Calculated properties

β-SiC, Ru_Si, 3C polytype, charge +1, spin 1/2, about D2d symmetry, nucleus: C with 4 Si at 1.88 to 1.89 Å, 4.75 Å from the atom with the most spin, mean of 4 alike; r2SCAN on HSE06 geometries; net spin on the atom (in its Voronoi cell) 0.009 electrons
monoclinic HfO2 (P21/c), Sr on Hf's site next to W on Hf's site, charge +1, spin 1/2, about C1 symmetry, nucleus: Hf with 7 O at 2.04 to 2.27 Å, 3.89 Å from the atom with the most spin; r2SCAN on HSE06 geometries (remark: this charge is never the stable one); net spin on the atom (in its Voronoi cell) 0.005 electrons
diamond cubic Si (Fd-3m), interstitial Cl, charge 0, spin 1/2, about C2 symmetry, nucleus: Si with 4 Si at 2.34 to 2.36 Å, 5.43 Å from the atom with the most spin, mean of 2 alike; HSE06 (remark: the cell is far too small for this state; sensitive to the k-mesh); net spin on the atom (in its Voronoi cell) 0.009 electrons; net s spin on the atom (in its PAW sphere) 0.002 electrons; net p spin on the atom (in its PAW sphere) 0.002 electrons